Simulation summary

Compound  Symmetry  System  Theory  ΔE vs. the undeformed cell [meV/atom]  Mean in-plane stress (negative in compression) [GPa]
Mg3Pd6Ag2Au  C2/m, No. 12  ε_biax = +1.6% in the (001) plane  SevenNet-l3i5 (machine-learned potential)  5.253  3.102
Sn2Ge3SeTe4  R3m, No. 160  under biaxial strain of -2.4% in the (11-20) plane, other dimensions fixed  rev-vdW-DF2  9.710  -2.342